Crystal  Case  Theory  Remark  Vertical charge transition level above the GaN VBM (charge 0 → +1) [eV]  E$_{relax}$ after vertical transition (0 → +1) [eV]  Mass-weighted atomic displacement on charge capture or emission, ΔQ (+1/0) [amu^½ Å]
an O vacancy near the interface of SiO2 on the polar faces of GaN  1.2 Å into the amorphous SiO2 from interface 1, the Ga face, (0001), of GaN against SiO2, at a site bonded to 1 Ga + 1 Si  HSE  one site in one model; a metastable level; this method missed its lab check; includes rebonding  0.05  1.98  13.8